DFT results

Formula; Case; Method; Result
gaseous Ir(C2H5)(MeCp)I; -; ωB97X-D3(BJ); permanent dipole moment 5.84 D
gaseous BMe(OMe)2; -; PBE0-D3(BJ); "permanent dipole moment 1.39 D; orbital energy of the HOMO -8.13 eV; calculated HOMO-LUMO separation 7.94 eV; zero-point energy (ZPE) 333.3 kJ/mol; molar entropy under standard conditions of pressure, 298 K 369 J/(mol K); strongest infrared absorption peak, harmonic wavenumber 1376 1/cm"
gaseous Fe(C5H4Me)2; from the crystal with space group P21/c, 4 formula units per primitive cell; rev-vdW-DF2; "total dipole moment 0.50 D; mean Fe–C bond distance 2.035 Å"
two-atom system of uncharged Na and Cu in free space; positive sign corresponds to δ+ on Cu, lowest electronic state obtained; scalar-relativistic r2SCAN; "permanent dipole moment (PDM) at R = 1.6 Å -4.00 D; permanent dipole moment (PDM) at R = 1.8 Å -4.29 D; permanent dipole moment (PDM) at R = 2 Å -4.62 D; permanent dipole moment (PDM) at R = 2.2 Å -4.99 D"
gaseous Ca(C5Me5)2; -; PBE0-D3(BJ); "permanent dipole moment 1.41 D; orbital energy of the HOMO -5.32 eV; calculated HOMO-LUMO separation 4.50 eV; zero-point energy (ZPE) 1159.4 kJ/mol; molar entropy under standard conditions of pressure, 298 K 726 J/(mol K); strongest infrared absorption peak, harmonic wavenumber 3025 1/cm"
gaseous Ga(acac)2; name: bis(acetylacetonato)gallium; ωB97M-V without VV10//ωB97X-D3(BJ); total dipole moment 6.16 D
gaseous MoCl(NCMe)2; name: bis(acetonitrile)chloromolybdenum; ωB97M-V without VV10//ωB97X-D3(BJ); total dipole moment 7.95 D
two-atom system of uncharged Al and As in free space; positive sign corresponds to δ+ on As, lowest electronic state obtained; scalar-relativistic r2SCAN; "permanent dipole moment (PDM) at R = 0.5 Å 2.18 D; permanent dipole moment (PDM) at R = 0.6 Å 1.39 D; permanent dipole moment (PDM) at R = 0.7 Å 0.55 D; permanent dipole moment (PDM) at R = 0.8 Å 0.04 D; permanent dipole moment (PDM) at R = 0.9 Å -0.31 D; permanent dipole moment (PDM) at R = 1 Å -0.57 D"
gaseous GeCl(OMe); name: chloro(methoxo)germanium; ωB97M-V without VV10//ωB97X-D3(BJ); total dipole moment 1.26 D
gaseous WO3; name: tungsten trioxide; ωB97M-V without VV10//ωB97X-D3(BJ); total dipole moment 5.59 D
gaseous Si(OMe)3(acac); acac: acetylacetonato; PBE0-D3(BJ); "permanent dipole moment 4.90 D; orbital energy of the HOMO -7.01 eV; calculated HOMO-LUMO separation 5.18 eV; zero-point energy (ZPE) 640.0 kJ/mol; molar entropy under standard conditions of pressure, 298 K 562 J/(mol K); strongest infrared absorption peak, harmonic wavenumber 1596 1/cm"
gaseous GeFI2; name: fluorodiiodogermyl radical; ωB97M-V without VV10//ωB97X-D3(BJ); total dipole moment 1.55 D
two-atom system of uncharged Be and Ar in free space; positive sign corresponds to δ+ on Ar, lowest electronic state obtained; scalar-relativistic r2SCAN; "permanent dipole moment (PDM) at R = 0.7 Å 0.83 D; permanent dipole moment (PDM) at R = 0.8 Å 5.13 D; permanent dipole moment (PDM) at R = 0.9 Å 5.41 D; permanent dipole moment (PDM) at R = 1 Å 5.56 D; permanent dipole moment (PDM) at R = 1.1 Å 5.71 D; permanent dipole moment (PDM) at R = 1.2 Å 5.84 D"
gaseous AlMe2(StBu); -; PBE0-D3(BJ); "permanent dipole moment 1.72 D; orbital energy of the HOMO -6.83 eV; calculated HOMO-LUMO separation 6.38 eV; zero-point energy (ZPE) 512.3 kJ/mol; molar entropy under standard conditions of pressure, 298 K 469 J/(mol K); strongest infrared absorption peak, harmonic wavenumber 744 1/cm"
gaseous MoO2(NH2)Br; -; ωB97X-D3(BJ); permanent dipole moment 3.85 D
gaseous Ru(C10H14)(C10H8) (C10H14 has SMILES CC1=CCC2C=CCC1C2, C10H8 has SMILES c1ccc2ccccc2c1); from the crystal with space group P21/c, 4 formula units per primitive cell; rev-vdW-DF2; "total dipole moment 1.11 D; mean Ru–C bond distance 2.229 Å"
gaseous (CF3CO)2O; name: trifluoroacetic anhydride; ωB97M-V without VV10//ωB97X-D3(BJ); "total dipole moment 1.21 D; rotationally averaged electronic polarisability in the static limit 9.53 Å^3"
gaseous AlH3; -; PBE0-D3(BJ); "permanent electric dipole moment 0.00 D; E(HOMO) -8.57 eV; calculated HOMO/LUMO gap, ΔE(H-L) 6.80 eV; zero-point energy (ZPE) 48.1 kJ/mol; molar entropy in the standard state at 298 K 208 J/(mol K)"
gaseous Cu(nacnac)(CO); name: carbonyl(N,N'-dimethyl-2,4-pentanediiminato)copper; ωB97M-V without VV10//ωB97X-D3(BJ); total dipole moment 0.24 D
two-atom system of uncharged Cu and As in free space; positive sign corresponds to δ+ on As, lowest electronic state obtained; scalar-relativistic r2SCAN; "permanent dipole moment (PDM) at R = 0.6 Å 1.80 D; permanent dipole moment (PDM) at R = 0.7 Å 1.05 D; permanent dipole moment (PDM) at R = 0.8 Å -0.28 D; permanent dipole moment (PDM) at R = 0.9 Å -1.62 D; permanent dipole moment (PDM) at R = 1 Å 0.28 D; permanent dipole moment (PDM) at R = 1.1 Å -0.20 D"
gaseous GaH(OMe)2; name: hydridodimethoxogallium; ωB97M-V without VV10//ωB97X-D3(BJ); total dipole moment 1.40 D
gaseous SiH(CF3); name: hydrido(trifluoromethyl)silicon; ωB97M-V without VV10//ωB97X-D3(BJ); total dipole moment 2.18 D
an isolated pair of neutral Rb and Hg atoms; lowest electronic state found, positive if the Hg end is positive; scalar-relativistic r2SCAN; "permanent dipole moment (PDM) at R = 0.8 Å -5.00 D; permanent dipole moment (PDM) at R = 0.9 Å -4.54 D; permanent dipole moment (PDM) at R = 1 Å -4.61 D; permanent dipole moment (PDM) at R = 1.1 Å -4.90 D; permanent dipole moment (PDM) at R = 1.2 Å -5.30 D; permanent dipole moment (PDM) at R = 1.3 Å -5.72 D"
gaseous BMe2(OAc); -; PBE0-D3(BJ); "permanent dipole moment 2.81 D; orbital energy of the HOMO -8.40 eV; calculated HOMO-LUMO separation 7.86 eV; zero-point energy (ZPE) 342.0 kJ/mol; molar entropy under standard conditions of pressure, 298 K 373 J/(mol K); strongest infrared absorption peak, harmonic wavenumber 1607 1/cm"